{"compound": "Ba1 Mg1 O2", "space_group": "#129", "method": "AFQMC", "E_coh [eV atom⁻¹]": 5.086}
{"compound": "Cd1 Mg1 S1 Se1", "space_group": "#160", "method": "AFQMC", "E_coh [eV atom⁻¹]": 3.251}
{"compound": "Al1 Ga1 S4 Zn1", "space_group": "#82", "method": "AFQMC", "E_coh [eV atom⁻¹]": 3.936}
{"compound": "Sr2Sn", "space_group": "Fm-3m", "method": "AFQMC", "E_coh [eV atom⁻¹]": 2.942}
{"compound": "I1 Li1", "space_group": "#164", "method": "AFQMC", "E_coh [eV atom⁻¹]": 2.920, "lab value": "I1 Li1 (NaCl structure, Fm-3m): cohesive energy = 2.77 eV per atom"}
{"compound": "Ga1 In1 S1 Se2", "space_group": "#160", "method": "AFQMC", "E_coh [eV atom⁻¹]": 3.490}
{"compound": "As2 Mg1 Na2 Zn1", "space_group": "#115", "method": "AFQMC", "E_coh [eV atom⁻¹]": 2.362}
{"compound": "SrMgO2", "space_group": "R-3m", "method": "AFQMC", "E_coh [eV atom⁻¹]": 4.995}
{"compound": "Br1 Cd1 F2 Rb1", "space_group": "#99", "method": "AFQMC", "E_coh [eV atom⁻¹]": 3.239}
{"compound": "Li1 P1 Sr1", "space_group": "#129", "method": "AFQMC", "E_coh [eV atom⁻¹]": 3.381}
{"compound": "Al2 Se5", "space_group": "#87", "method": "AFQMC", "E_coh [eV atom⁻¹]": 3.542}
{"compound": "delafossite CuAlO2", "space_group": "#166", "method": "AFQMC", "E_coh [eV atom⁻¹]": 5.529}
{"compound": "BiSeO", "space_group": "I4/mmm", "method": "AFQMC", "E_coh [eV atom⁻¹]": 3.515}
{"compound": "Al1 C2 O6 Rb1", "space_group": "#148", "method": "AFQMC", "E_coh [eV atom⁻¹]": 5.681}
{"compound": "Cs1 H2 K1 S2", "space_group": "#6", "method": "AFQMC", "E_coh [eV atom⁻¹]": 2.967}
{"compound": "Cu1 I1", "space_group": "#67", "method": "AFQMC", "E_coh [eV atom⁻¹]": 2.707, "lab value": "Cu1 I1 (F-43m): cohesive energy = 2.66 eV per atom (heats of formation)"}